First-principles data

- TbTaO4 (space group P2/c): r2SCAN average Bader volume per Tb atom 13.2 Å³, average Bader volume per Ta atom 9.4 Å³, average Bader volume per O atom 12.9 Å³